Relaxed structures from a DFT study of an O vacancy near the interface of amorphous Al2O3 on SnO(001)

They can include metastable forms and reference structures, such as a clean host or a free molecule. Learned potentials proposed many of the starting structures, and made any amorphous part.

A periodic cell (Al50O122Sn48), relaxed in HSE06+D3(BJ):
220
Lattice="10.7281 0 0 0 10.7281 0 0 0 28.4067" pbc="T T T"
Sn 7.099 1.949 1.724
Sn 4.546 4.62 1.716
Sn 9.956 4.714 1.698
Sn 7.173 7.356 1.702
Sn 9.714 10.1 1.726
Sn 1.754 2.031 1.765
Sn 1.838 7.458 1.877
Sn 4.307 9.996 1.895
O 8.555 3.344 2.753
O 3.248 6.042 2.832
O 8.62 6.03 2.842
O 5.66 0.576 2.893
O 0.309 0.74 2.875
O 3.191 3.345 2.936
O 5.936 5.941 2.859
O 0.587 6.119 2.924
O 5.725 8.621 2.858
O 8.419 8.714 2.929
O 0.367 8.798 2.869
O 2.974 0.668 2.998
O 8.336 0.679 2.988
O 5.871 3.257 2.964
O 0.499 3.423 2.986
O 3.046 8.696 3.175
Sn 9.777 2.053 4.031
Sn 7.258 4.644 3.985
Sn 9.831 7.393 4.024
Sn 4.447 1.986 4.083
Sn 1.876 4.709 4.057
Sn 4.533 7.277 4.071
Sn 7.06 10.013 4.056
Sn 1.628 10.11 4.118
Sn 1.775 1.95 6.539
Sn 7.136 1.913 6.531
Sn 4.57 4.592 6.534
Sn 9.934 4.624 6.524
Sn 1.831 7.315 6.534
Sn 7.196 7.282 6.53
Sn 4.392 9.956 6.539
Sn 9.753 9.983 6.535
O 0.358 0.611 7.637
O 5.719 0.554 7.647
O 8.565 3.262 7.609
O 3.247 5.952 7.635
O 5.77 8.602 7.628
O 0.4 8.656 7.631
O 3.034 0.586 7.697
O 8.398 0.583 7.723
O 5.881 3.238 7.737
O 0.511 3.293 7.736
O 3.199 3.268 7.652
O 5.933 5.92 7.694
O 8.61 5.948 7.655
O 0.571 5.975 7.695
O 8.454 8.625 7.734
O 3.092 8.63 7.766
Sn 4.461 1.905 8.816
Sn 9.82 1.93 8.801
Sn 1.89 4.622 8.808
Sn 7.258 4.589 8.804
Sn 4.517 7.269 8.811
Sn 9.879 7.292 8.811
Sn 1.712 9.981 8.814
Sn 7.075 9.953 8.816
Sn 9.964 4.47 11.238
Sn 1.798 1.828 11.256
Sn 7.137 1.839 11.315
Sn 4.645 4.536 11.275
Sn 1.924 7.241 11.284
Sn 7.166 7.238 11.297
Sn 4.391 9.902 11.347
Sn 9.746 9.933 11.287
O 3.26 3.175 12.31
O 8.675 5.855 12.347
O 0.335 0.526 12.351
O 8.602 3.17 12.367
O 0.629 5.881 12.407
O 3.308 5.877 12.375
O 0.391 8.547 12.37
O 5.787 8.572 12.427
O 3.015 0.518 12.497
O 5.703 0.517 12.452
O 8.371 0.468 12.484
O 0.56 3.186 12.461
O 5.919 3.198 12.537
O 5.997 5.872 12.474
O 8.471 8.501 12.58
O 3.091 8.558 12.591
Sn 9.917 7.17 13.355
Sn 1.975 4.487 13.506
Sn 4.453 1.876 13.626
Sn 9.861 1.867 13.602
Sn 7.3 4.518 13.605
Sn 1.698 9.932 13.637
Sn 7.065 9.906 13.635
Sn 4.532 7.197 13.661
O 10.483 4.564 15.643
Al 10.399 6.524 15.892
O 1.503 6.267 16.076
O 3.067 8.819 16.435
Al 1.361 4.543 16.554
O 0.087 8.206 16.667
O 8.939 6.06 16.923
O 2.565 3.467 17.016
Al 1.865 7.734 16.961
Al 9.531 4.388 17.123
O 8.864 0.048 17.325
O 0.547 1.599 17.312
O 8.63 2.974 17.599
Al 3.854 9.794 17.607
O 5.805 4.027 17.687
Al 9.852 9.296 17.651
Al 2.169 1.994 17.813
O 3.392 0.715 17.907
Al 9.687 1.519 17.892
O 8.297 8.543 17.984
O 5.643 9.41 17.991
O 0.281 4.72 18.072
Al 7.318 10.226 18.216
Al 6.952 2.966 18.397
Al 8.356 6.851 18.386
O 4.353 6.71 18.482
O 6.68 1.232 18.736
O 1.716 7.127 18.658
O 6.752 6.623 18.899
Al 5.737 5.134 19.029
Al 5.54 7.897 18.968
O 3.038 9.341 19.12
O 10.692 9.436 19.217
Al 0.495 5.936 19.376
O 9.583 1.236 19.607
O 9.458 6.207 19.589
O 2.177 1.949 19.672
Al 3.231 6.184 19.693
Al 3.008 0.299 19.847
O 7.066 4.068 19.817
Al 1.565 8.596 19.934
O 7.664 10.12 19.991
O 1.89 5.036 20.19
O 4.571 5.189 20.433
Al 6.363 0.789 20.51
Al 9.514 10.086 20.451
O 4.52 0.607 20.731
O 5.687 8.378 20.701
Al 2.093 3.321 20.791
O 0.54 7.294 20.786
O 2.988 7.371 21.037
Al 9.985 2.023 21.075
O 1.884 9.998 21.101
O 8.93 8.473 21.317
Al 9.407 6.69 21.363
O 6.219 2.291 21.468
Al 7.218 8.991 21.538
O 0.569 3.068 21.582
Al 7.237 3.858 21.573
O 10.043 0.402 21.828
O 3.563 3.206 21.757
O 8.85 3.154 21.806
O 7.872 5.809 21.886
Al 4.463 7.899 21.892
Al 4.579 1.8 22.12
Al 1.479 6.43 22.069
O 6.812 10.651 22.113
Al 4.329 4.844 22.219
O 10.576 5.593 22.336
O 4.978 6.487 22.742
Al 2.11 9.463 22.741
Al 10.108 3.908 22.892
O 2.617 5.302 22.899
O 6.045 4.345 22.995
O 3.888 9.2 22.976
Al 6.723 6.294 23.131
O 6.902 8.205 23.106
O 1.514 7.834 23.236
Al 10.483 0.551 23.536
Al 7.369 0.572 23.605
O 1.342 10.581 23.816
O 10.477 2.275 23.896
O 7.329 2.236 24.088
O 8.931 10.632 24.105
O 9.136 4.386 24.323
Al 4.713 9.689 24.447
Al 5.878 3.32 24.613
O 4.029 3.73 24.618
Al 2.666 4.826 24.62
Al 3.74 1.82 24.844
O 7.179 6.552 24.835
O 6.383 10.336 24.792
Al 1.465 7.417 24.936
Al 7.017 8.348 24.9
O 1.092 4.27 25.184
O 5.223 8.258 25.333
Al 8.416 2.958 25.371
O 2.902 6.415 25.438
Al 0.515 2.513 25.517
O 10.696 6.681 25.46
O 3.62 10.538 25.509
O 2.129 1.791 25.574
O 5.266 1.97 25.733
Al 10.11 4.986 25.683
Al 1.698 10.704 25.733
O 1.441 8.886 25.795
O 10.698 0.557 25.919
O 6.992 3.959 25.871
Al 9.097 10.563 25.886
O 8.502 8.808 26.006
Al 7.085 5.636 26.339
Al 6.293 0.72 26.357
O 8.003 1.122 26.391
O 9.875 3.274 26.411
Al 4.336 7.11 26.372
Al 9.624 7.501 26.668
O 8.792 5.928 26.849
O 5.577 6.128 27.031
Al 3.879 9.989 27.345
O 3.44 8.226 27.43
O 5.498 10.522 27.543
Al 1.61 8.687 27.581
O 2.152 10.41 27.619
O 10.704 8.124 27.871

A periodic cell (Al100O245Sn96, charge +2), relaxed in HSE06+D3(BJ):
441
Lattice="10.7281 10.7281 0 -10.7281 10.7281 0 0 0 28.4067" pbc="T T T"
Sn 4.521 4.589 1.74
Sn -0.81 4.684 1.703
Sn -3.585 7.326 1.748
Sn 7.138 7.323 1.719
Sn -1.041 10.077 1.74
Sn 7.077 12.647 1.735
Sn 4.511 15.32 1.735
Sn -0.808 15.418 1.716
Sn 1.735 2.006 1.805
Sn 9.688 10.078 1.759
Sn -3.641 12.652 1.769
Sn 1.733 12.731 1.764
Sn 1.811 7.429 1.866
Sn 4.294 9.966 1.898
Sn 1.785 18.152 1.895
Sn -6.434 9.963 2.131
O -2.198 3.317 2.767
O -2.146 6.005 2.848
O 3.212 6.006 2.826
O -2.203 14.041 2.765
O 0.302 0.714 2.914
O -4.831 5.917 2.898
O 5.898 5.904 2.878
O 0.553 6.092 2.914
O -5.045 8.595 2.944
O 5.696 8.588 2.87
O 8.388 8.684 2.934
O 0.338 8.768 2.86
O 5.648 11.274 2.895
O 0.29 11.443 2.876
O 3.164 14.043 2.943
O -2.149 16.728 2.862
O 3.205 16.741 2.851
O 0.54 16.816 2.948
O 0.333 19.498 2.907
O 3.166 3.308 2.96
O 0.475 3.397 2.981
O -2.341 8.687 2.955
O -5.083 11.271 2.985
O -2.409 11.38 3.023
O 2.959 11.362 2.988
O 8.327 11.377 2.999
O -4.884 13.952 2.993
O 5.845 13.958 2.966
O 0.469 14.126 2.983
O -7.76 11.346 3.051
O -7.712 8.671 3.205
O 3.018 8.664 3.16
Sn -3.498 4.604 4.007
Sn -0.913 7.362 4.032
Sn -0.958 12.758 4.049
Sn -3.496 15.351 4.013
Sn -0.98 2.034 4.054
Sn 1.839 4.694 4.066
Sn -6.228 7.194 4.126
Sn 4.494 7.249 4.081
Sn -3.637 9.986 4.133
Sn 7.035 9.983 4.07
Sn 1.608 10.08 4.115
Sn 4.421 12.68 4.09
Sn 1.839 15.4 4.074
Sn -0.941 18.087 4.054
Sn -9.165 10.081 4.171
Sn -6.296 12.729 4.151
Sn -0.821 4.594 6.539
Sn 1.806 7.284 6.548
Sn 7.168 7.251 6.547
Sn 7.111 12.608 6.548
Sn -0.816 15.323 6.541
Sn 1.752 1.916 6.561
Sn 4.546 4.561 6.556
Sn -3.56 7.245 6.552
Sn -6.36 9.918 6.566
Sn 4.367 9.922 6.553
Sn -0.995 9.954 6.553
Sn 9.723 9.953 6.558
Sn -3.611 12.61 6.555
Sn 1.756 12.645 6.553
Sn 4.545 15.279 6.557
Sn 1.803 18.007 6.556
O -2.188 3.232 7.622
O 3.22 5.918 7.645
O -4.985 8.565 7.648
O 0.375 8.626 7.64
O 5.743 8.569 7.641
O 0.338 11.309 7.649
O -2.186 13.96 7.622
O 3.219 16.641 7.648
O 0.372 19.352 7.645
O 0.334 0.58 7.655
O 3.175 3.232 7.668
O 0.486 3.262 7.744
O -4.823 5.882 7.712
O -2.146 5.918 7.667
O 0.544 5.945 7.707
O -2.299 8.594 7.742
O 8.426 8.596 7.747
O -5.03 11.247 7.663
O 5.696 11.248 7.657
O -7.716 11.276 7.712
O -2.349 11.281 7.739
O 3.013 11.278 7.708
O 8.374 11.281 7.738
O 0.489 13.99 7.744
O 3.177 13.958 7.67
O -4.822 16.614 7.708
O -2.145 16.647 7.666
O 0.544 16.671 7.716
O -7.662 8.592 7.781
O 3.067 8.595 7.777
O -4.869 13.933 7.752
O 5.858 13.929 7.755
Sn -0.934 1.901 8.816
Sn -3.495 4.553 8.821
Sn 1.863 4.59 8.819
Sn -6.238 7.229 8.829
Sn 4.49 7.237 8.823
Sn -0.875 7.262 8.822
Sn -9.043 9.945 8.83
Sn -3.675 9.919 8.832
Sn 1.69 9.949 8.826
Sn 7.047 9.922 8.831
Sn -6.289 12.598 8.832
Sn -0.927 12.629 8.814
Sn 4.438 12.594 8.834
Sn -3.492 15.286 8.818
Sn 1.865 15.314 8.825
Sn -0.878 17.989 8.827
Sn -0.793 4.443 11.24
Sn 1.777 1.792 11.252
Sn -3.591 7.201 11.309
Sn 1.905 7.21 11.263
Sn 7.143 7.209 11.301
Sn -1.005 9.916 11.28
Sn 9.722 9.906 11.299
Sn -3.608 12.532 11.319
Sn 1.781 12.525 11.266
Sn 7.116 12.537 11.339
Sn -6.1 15.221 11.259
Sn -0.784 15.17 11.252
Sn 4.622 15.22 11.307
Sn 1.904 17.925 11.307
Sn -6.355 9.855 11.357
Sn 4.376 9.865 11.354
O 3.288 5.837 12.346
O 0.374 8.527 12.341
O -7.487 13.864 12.306
O 3.236 13.859 12.345
O 0.318 0.5 12.358
O -2.144 3.145 12.383
O -2.075 5.833 12.36
O 0.61 5.859 12.394
O -4.96 8.533 12.447
O 5.766 8.531 12.444
O 0.317 11.226 12.359
O -2.152 13.877 12.385
O -2.085 16.555 12.365
O 0.6 16.576 12.434
O 3.279 16.557 12.409
O 0.368 19.247 12.385
O 0.543 3.161 12.452
O -4.753 5.832 12.494
O -7.73 11.21 12.496
O -5.041 11.206 12.457
O -2.373 11.176 12.497
O 2.997 11.202 12.5
O 5.686 11.202 12.471
O 8.357 11.173 12.511
O -4.832 13.887 12.532
O 0.536 13.883 12.468
O -4.757 16.558 12.461
O -7.658 8.518 12.608
O -2.275 8.483 12.574
O 3.07 8.511 12.585
O 8.448 8.476 12.59
O 5.897 13.883 12.573
Sn -0.824 7.157 13.334
Sn -0.839 17.872 13.364
Sn 1.96 4.462 13.474
Sn 1.945 15.17 13.53
Sn -0.88 1.842 13.604
Sn -3.445 4.488 13.628
Sn 4.504 7.151 13.644
Sn -9.051 9.904 13.637
Sn -3.678 9.875 13.64
Sn 1.673 9.893 13.622
Sn -6.296 12.564 13.614
Sn -0.889 12.562 13.612
Sn 4.432 12.554 13.646
Sn -3.457 15.214 13.593
Sn -6.214 7.158 13.683
Sn 7.045 9.872 13.65
O -0.2 4.599 15.609
O -0.297 15.263 15.71
Al -0.289 6.559 15.856
Al -0.364 17.225 15.893
O 1.554 6.312 16.03
O 1.467 16.967 16.065
O -7.649 8.776 16.388
O 3.106 8.864 16.431
Al 1.426 4.585 16.463
Al 1.321 15.255 16.582
O 0.141 8.229 16.652
O 0.092 18.926 16.663
O 2.66 3.513 16.874
O -1.735 6.082 16.908
Al 1.908 7.766 16.925
O -1.821 16.795 16.942
Al 1.861 18.438 16.912
Al -1.12 4.423 17.1
O 2.593 14.289 17.118
Al -1.232 15.129 17.209
O -1.772 10.788 17.294
O 8.935 10.829 17.299
O 0.614 1.719 17.408
O 0.5 12.536 17.363
Al -6.829 9.762 17.518
O -2.035 3.029 17.593
Al -0.811 9.317 17.63
Al 3.868 9.871 17.579
Al -0.831 20.059 17.626
Al -8.452 12.802 17.718
O -2.185 13.753 17.726
O 5.86 14.818 17.651
O -7.381 11.399 17.809
Al -0.999 1.572 17.889
O -2.371 8.555 17.925
O -5.043 9.393 17.911
O 5.654 9.495 17.95
O 3.302 11.475 17.926
Al -1.087 12.298 17.912
Al 2.142 12.816 17.872
O 0.373 4.77 18.028
O 8.331 8.611 17.961
Al -3.344 10.19 18.124
O 0.259 15.485 18.127
Al 7.361 10.271 18.159
Al -2.339 6.869 18.358
Al 7.009 13.767 18.36
Al -2.378 17.645 18.372
O -6.314 6.698 18.472
O 4.365 6.664 18.452
O 1.766 7.186 18.644
O -3.932 11.863 18.594
O 1.763 17.871 18.635
O 6.695 6.745 18.728
O 6.743 12.025 18.678
O -5.472 14.257 18.686
Al -3.72 13.628 18.828
O -3.932 6.678 18.916
Al -5.165 7.932 18.947
Al 5.472 7.994 18.926
Al -4.969 5.19 18.994
O -7.578 9.315 19.076
O 3.157 9.338 19.133
Al -5.013 16.007 19.117
O 0.018 9.478 19.204
O 0.026 20.23 19.188
Al 0.531 5.988 19.332
Al 0.509 16.73 19.373
O -1.128 1.274 19.604
O -1.233 6.232 19.57
O -1.147 11.998 19.638
O -8.15 12.894 19.595
O -3.42 15.233 19.642
O -1.242 17.085 19.585
Al 3.236 6.278 19.708
Al -7.632 11.009 19.736
O 2.197 12.732 19.725
Al 3.259 16.928 19.662
O -3.618 4.131 19.793
Al 3.033 11.058 19.826
Al 1.611 8.639 19.92
O -2.999 10.082 19.947
O 7.681 10.174 19.946
Al 1.63 19.369 19.882
O 1.93 5.108 20.174
Al -6.067 13.321 20.151
O 1.895 15.826 20.236
O -6.046 11.52 20.328
Al -1.157 10.118 20.45
Al 9.556 10.155 20.418
Al -4.232 11.445 20.413
Al 6.444 11.581 20.439
O 4.581 15.908 20.409
O 4.655 5.428 20.534
O 4.586 11.389 20.63
O 5.7 8.401 20.681
O -5.014 8.457 20.675
O -4.24 13.227 20.722
Al 2.135 3.434 20.808
O 0.569 7.329 20.761
Al 2.126 14.105 20.837
O 0.591 18.125 20.767
O -8.731 10.099 21.017
O 3.038 18.137 20.997
Al -0.727 2.069 21.068
O 3.005 7.438 21.059
O 1.907 10.056 21.066
Al -0.699 12.793 21.097
Al -1.28 6.723 21.345
O -1.748 8.506 21.334
Al -1.24 17.56 21.343
O -1.766 19.308 21.308
O 6.272 13.087 21.414
Al -3.331 14.874 21.425
O 0.631 3.064 21.532
Al -3.466 9.027 21.517
Al 7.234 9.088 21.487
O -6.966 14.031 21.519
Al -3.449 3.936 21.553
O 0.626 13.816 21.666
O -1.811 14.025 21.72
O -1.839 3.207 21.809
O -0.664 11.174 21.848
O 10.089 11.18 21.81
O 3.596 13.953 21.81
O -2.826 5.846 21.885
Al 4.501 7.939 21.929
Al -6.23 7.966 21.865
O -2.813 16.674 21.876
Al 1.508 6.476 22.048
O -3.879 10.754 22.048
Al 4.654 12.576 21.957
Al 1.556 17.219 22.014
O 6.857 10.75 22.072
Al 4.407 4.895 22.232
Al 4.372 15.623 22.197
O -0.11 5.614 22.322
O -0.095 16.411 22.281
O -5.715 6.546 22.698
Al 2.121 9.512 22.718
Al -8.571 9.568 22.688
O 2.65 5.277 22.829
O 5.017 6.532 22.833
Al -0.553 14.736 22.849
O -4.642 15.029 22.843
Al -0.601 3.953 22.919
O -6.789 9.3 22.914
O 3.879 9.251 22.947
O 2.669 16.077 22.885
O 6.044 15.117 22.997
Al -3.985 6.343 23.121
O -3.813 8.272 23.091
O 6.899 8.337 23.06
Al -3.944 17.22 23.116
O 1.513 7.875 23.212
O 1.591 18.642 23.17
Al -0.221 0.622 23.523
O 4.414 11.842 23.536
Al -3.305 11.292 23.578
Al -0.232 11.3 23.573
Al 7.382 11.388 23.588
O 1.379 10.644 23.81
O -9.363 10.674 23.76
O -0.182 2.347 23.891
O -0.377 13.035 23.934
O -3.378 12.979 23.964
O -1.779 10.596 24.095
O 8.947 10.743 24.086
O 7.299 13.04 24.1
O -1.555 15.236 24.232
O -1.603 4.428 24.323
Al 4.684 10.019 24.334
Al -6.059 9.754 24.455
Al -4.775 14.095 24.468
O -6.746 14.383 24.509
Al 2.649 4.862 24.562
O 4.019 14.42 24.63
Al 2.687 15.569 24.597
O -4.374 10.391 24.73
Al 5.874 14.105 24.661
O -3.581 6.614 24.83
O 6.432 10.44 24.802
O -3.505 17.45 24.8
Al 1.463 7.472 24.915
Al -3.744 8.403 24.891
Al 6.953 8.521 24.881
Al 1.534 18.199 24.863
O -7.13 10.97 25.044
O 1.081 4.33 25.142
Al 3.749 12.576 25.076
O 1.083 15.043 25.102
O 5.163 8.449 25.237
Al -2.241 13.775 25.193
O -5.563 8.335 25.338
Al -7.036 12.748 25.294
Al -2.337 3.01 25.407
O 2.91 6.45 25.352
O -0.038 6.742 25.439
O 2.928 17.159 25.423
O 0.009 17.509 25.376
Al 0.488 13.3 25.517
Al 0.484 2.581 25.56
O 3.616 10.65 25.606
O 2.089 12.587 25.642
Al -0.604 15.812 25.626
Al -0.633 5.054 25.674
Al -8.932 10.789 25.696
O -5.355 12.805 25.677
O -3.683 14.789 25.689
O 1.696 19.68 25.698
O 1.456 8.932 25.787
Al 1.703 10.746 25.781
O 0.022 0.573 25.879
O -3.735 4.036 25.889
Al -1.63 10.575 25.886
Al 9.123 10.638 25.865
O -0.037 11.31 25.894
O -8.644 12.675 25.887
O 5.309 12.789 25.869
O -2.263 8.842 26.011
O 8.502 8.911 25.972
Al 4.349 7.223 26.247
Al -3.618 16.45 26.245
Al -3.638 5.708 26.347
Al -4.421 11.473 26.307
O -2.727 11.856 26.342
O -0.867 3.347 26.423
Al -6.398 7.15 26.388
Al 6.338 11.501 26.413
O 8.049 11.942 26.392
O -0.877 14.099 26.353
Al -1.097 18.323 26.573
Al -1.107 7.557 26.659
O -1.931 5.985 26.834
O -1.904 16.739 26.763
O 5.57 6.187 26.871
O -5.14 6.195 27.036
O 3.448 8.245 27.393
Al 3.906 10.004 27.367
O -5.308 10.559 27.417
Al 1.672 19.457 27.484
O -7.265 8.175 27.56
Al 1.627 8.704 27.581
O -8.428 10.425 27.566
O 5.541 10.526 27.558
O 2.155 10.422 27.654
O 0.027 18.971 27.716
O -0.026 8.18 27.85
Al -6.77 9.879 27.922
